Calculated properties

compound, space group, theory, hole-polaron mass m_pol [m₀]
CdGa₄Sb₄Se, "R3m, No. 160", r2SCAN+rVV10 and r2SCAN, 0.35
Ca2ScAlS5, Cmc21, r²SCAN, 2.7
ScTaIr2Sb2, Pmn21, r²SCAN, 0.68
MgAl2TiO6, R3, r²SCAN, 12
AlGeP, "P3m1, No. 156", r²SCAN, 0.40
AgAlSeS, Cc, r²SCAN, 1.1
Cu2Al2Te3Se, C2, r2SCAN+rVV10 and r2SCAN, 0.46
Si (silicon), "P2₁/m, No. 11", r²SCAN, 0.57
chalcopyrite copper aluminum disulfide, -, r²SCAN, 1.6
ZnBeS₂, "I-42d, No. 122", r²SCAN, 0.99
Ba₃SrCa₂S₆, "C2/m, No. 12", r2SCAN+rVV10 and r2SCAN, 1.4
ZnTiN₂ (zinc titanium nitride), "I-42d, No. 122", r²SCAN, 1.4
Ca₃Se₂S, "Immm, No. 71", r2SCAN+rVV10 and r2SCAN, 0.88
wurtzite cadmium sulfide, "P6₃mc, No. 186", r2SCAN+rVV10 and r2SCAN, 1.5
AgMg2GaS4, I-42m, r²SCAN, 3.9
anti-Ruddlesden-Popper Sr₄P₂O, "I4/mmm, No. 139", r2SCAN+rVV10 and r2SCAN, 3.0